First-principles data

Within rSCAN, VZrCSi [P-3m1] (remark: doubtful: it includes the strain energy of another functional's geometry) is found to have an enthalpy of formation of -0.67 eV atom⁻¹.

Within vdW-DF, ordered Cs0.5K0.5RbTe [P-3m1] is found to have a G_H of 6.55 GPa, a Hill Young's modulus E_H of 17.17 GPa, an elastic stiffness constant C11 of 30.17 GPa, an elastic stiffness constant C12 of 19.60 GPa and an elastic stiffness constant C13 of 7.60 GPa.

AlTiO3 [R-3] was studied in LDA, where its density of states within about 0.2 eV of the Fermi energy equals 0.454 states/eV per atom, its spin polarization ratio near the Fermi energy equals 71.13 % and its maximum local spin moment equals 0.810 μB.

Within HSE06, La3TeS2 [P-3m1] is found to have a bulk modulus B of 75 GPa.